LAK on r²SCAN geometries predicts that Mn-substituted 4H-SiC (P63mc, dopant concentration 7.6×10²⁰ cm⁻³, 1.56% of Si positions) (neutral impurity under periodic boundary conditions, cubic-like (k) site surrounded by 4 C, site-symmetry group 3m, cell held at the undoped r2SCAN lattice, without spin-orbit coupling) (remark: not checked against measurements; another form is close in energy, and other methods may prefer it) has a calculated mean energy of the minority-spin Mn d level in the gap (above the valence band edge) of 3.05 eV, a calculated bottom of the minority-spin Mn d level in the gap (above the valence band edge) of 2.91 eV, a calculated top of the minority-spin Mn d level in the gap (above the valence band edge) of 3.23 eV, a filling of the minority-spin Mn d level in the gap of 0.0 % and a share on Mn of the minority-spin Mn d level in the gap of 75 %.